Simulation summary

HfSnS2Se2 (Cm), sheet, 2 layers; DFT-LDA; D(E) averaged from about 0.2 eV below to about 0.2 eV above E_F 0.201 states/eV per atom
NiIrSi₂ (Pmc2₁, #26); PET-OMat-S (machine-learned potential); cell volume per atom 13.3 Å^3/atom
NaNCO (112̄0) surface (R3m, #160), 3.5 Å film; r²SCAN+rVV10; E_vac − E_VBM 6.89 eV
Ni₂Ge (P6₃/mmc, #194), Cd substitutional on Ge, 16.7% Cd; DFT-LDA; D(E) averaged from about 0.4 eV below to about 0.4 eV above E_F 0.603 states/eV per atom
TaLaSr₂As₄ (100) surface (C2/m, #12), 14.3 Å film; vdW-DF2 (remark: doubtful); D(E) averaged from about 0.2 eV below to about 0.2 eV above E_F 0.290 states/eV per atom
HgNa, thin (001)-oriented layer, about 8 Å thick; GGA-PBE; D(E) averaged from about 0.2 eV below to about 0.2 eV above E_F 0.449 states/eV per atom
AlGaPSb (112̄0) surface (R3m, #160), 4.2 Å film; DFT-LDA; electron affinity (EA) 3.78 eV
SnGeO4 (Cmmm), neutral O vacancy (next to 2 Ge and 1 Sn), 24-atom cell, from the pure elements; RPBE (remark: doubtful: it includes the strain energy of another functional's geometry); defect formation enthalpy ΔH_f 3.08 eV
WC-type NbN (P-6m2), neutral N interstitial, 36-atom cell; DFT-LDA; D(E) averaged from about 0.4 eV below to about 0.4 eV above E_F 0.183 states/eV per atom
HInO₂ (100) surface (Pmn2₁, #31), 10.0 Å film; GGA-PBEsol; electron affinity (EA) 4.85 eV
zinc-blende SiGe; MS2; cell volume per atom 21.4 Å^3/atom
NbTaC₂ (110) surface (P4/mmm, #123), 11.1 Å film; GGA-PBEsol; average distance from each atom to its closest neighbor 2.167 Å; film thickness (nucleus to nucleus) 9.046 Å; minimum interatomic distance 2.089 Å
Ba₆BiAgN₂ (P6̄m2, #187); GGA-PBEsol (remark: doubtful); E_form -0.63 eV per atom
Ba₂PCl (R3̄m, #166); GGA-PBEsol; lattice parameter a 4.587 Å; unit cell dimension c 22.34 Å [lab value: a = 4.63, c = 22.71 Å (anti-α-NaFeO2 type)]
In2GaAlN4 (I-4); HSEsol; calculated bandgap energy 1.88 eV
TiZnO₂Cl₂, S substitutional on Cl (next to 2 Ti) in a sheet, 1 in 8; MACE-MPA-0 (machine-learned potential); substitution energy 1.88 eV
TiInAs₂ (P3m1, #156); GGA-PBE; net magnetization 0.21 μB/atom
W₂SeTe₃ (Pm, #6); vdW-DF-cx (remark: doubtful: it includes the strain energy of another functional's geometry); E_form -0.16 eV per atom
Ti₄Ge₂Ni₃Si₃ (C2, #5); r2SCAN meta-GGA; E_form -0.34 eV per atom
WSSe (R3m, #160), ultrathin sheet, 4 layers; PBE+D3(BJ) (remark: doubtful); E_vac − E_VBM 3.31 eV
NiAs-type MoN (101̄0) surface, 7.5 Å film; GGA-PBEsol; work function Φ 4.18 eV [lab value: MoN (phase not stated): work function 5.33 eV (capacitor top electrode material)]
MgCd₅S₅Se (101̄0) surface (P31m, #157), 6.2 Å film; HSE06@PBE; calculated bandgap energy 3.05 eV
NaSbSSe (112̄0) surface (R3m, #160), 6.1 Å film; GGA-PBE; calculated E_g (direct) 0.817 eV
GeSi₇ (Pm, #6); PBE0@PBE; calculated maximum bandgap in the neighbourhood of the Fermi energy 1.449 eV; calculated energy of the lowest unoccupied state relative to the highest occupied state 1.449 eV
cuprite-type Ag2O (Pn-3m), (111) surface, 5.4 Å film; vdW-DF-C09; E_vac − E_VBM 5.31 eV
MoWS₂Se₂ (P1, #1), neutral S-on-Se antisite defect (site 4 of 4), 24-atom cell; r²SCAN+D3(BJ); mean outward relaxation of the nearest neighbours around the defect -0.024 Å; largest atomic shift in the host crystal 0.026 Å
cuprostibite (Cu₂Sb); r2SCAN meta-GGA; D(E) averaged from about 0.4 eV below to about 0.4 eV above E_F 0.270 states/eV per atom
Sc₃BiSe₂Te₄, ultrathin sheet; HSE06 hybrid DFT (remark: doubtful); electron affinity (EA) 4.75 eV
SnIn (010) surface (C2/m, #12), 5.1 Å film; GGA-PBEsol; average distance from each atom to its closest neighbor 3.176 Å; film thickness (nucleus to nucleus) 3.239 Å; minimum interatomic distance 3.030 Å
ramsdellite MnO2 (Pnma), (100) surface, 13.6 Å film; PBE+U (remark: not the ground state); highest spin magnetic moment among all atomic sites 3.227 μ_B
Na₃Cl₂Br (C2/m, #12); GGA-PBEsol; cell volume per atom 23.4 Å^3/atom
BN (Fmm2, #42), ultrathin sheet, 1 layer; r2SCAN meta-GGA; electron affinity (EA) 0.80 eV [lab value: BN (cubic, F-43m): electron affinity -0.3 eV]